Calculated properties

amorphous InGaZnO4 of low density (4.75 g/cm³), In atom (with a share of the trapped electrons; neighbours O at 2.04, 2.12 and 2.17 Å; nearest metal In at 2.77 Å; 2.07 Å from the defect) at an O vacancy (charge 0; the missing O was bonded to 2 In and 1 Zn; nearest metals In at 2.1 Å, In at 2.2 Å, Zn at 2.5 Å, Zn at 2.8 Å and Zn at 3.6 Å) by LAK ΔSCF on r²SCAN geometries (remark: not checked against measurements; a learned potential made the glass) -> indium 3d core-level binding energy minus its mean value in the film without defects 0.15 eV